At the HSE06 level, the H_{i}–Si_{Ga} center in zinc-blende gallium arsenide (F-43m) (charge +1, spin 1/2, about C3v symmetry, nucleus: As with 4 Ga at 2.44 to 2.45 Å, 8.5 Å from the atom with the most spin, mean of 3 alike) (remark: this charge is never the stable one) shows a ⁷⁵As NQCC of 7.32 MHz, a quadrupolar asymmetry parameter ηQ of 0.81, a net spin within the atom's Voronoi cell of 0.007 electrons and a p-orbital spin population in the atom's PAW sphere of 0.004 electrons.